Simulation summary

According to r²SCAN on r²SCAN+rVV10 geometries, an unsupported 6-cation-layer (001) slab cleaved from ferroelectric o-HfO2 (Pca21) (polar axis c, 1×2 cell, with 2 × (OH⁻ added on the positive face and H⁺ added on the negative face), doped with 2 Sc for Hf and 1 O vacancy per 52 Å² cell, dopants in the outermost cation layer at the polarization's positive face) (remark: the same calculation in r2SCAN+rVV10 missed its lab check) has a segregation energy from the film's middle (negative if favorable) of -0.011 eV per Sc.